First-principles data

| Crystal | Symmetry | Case | Functional | Result |
|---|---|---|---|---|
| Pd2In3 | P-3m1 | - | TM | volume per atom 19.6 Å3/atom |
| ordered CdS0.2Te0.8 | I-4 | - | BEEF-vdW | volume per atom 34.8 Å3/atom |
| AgCuCdSiSe4 | I-4 | +2.4% uniaxial strain along [110] | r2SCAN | frequency of the lowest Γ-point optical mode (negative values denote imaginary frequencies) 33.58 cm-1 |
| ordered LaSn0.25Ge0.75 | Cm | (010) biaxial strain, ε = -1% | SCAN | calculated E_g 0.00 eV |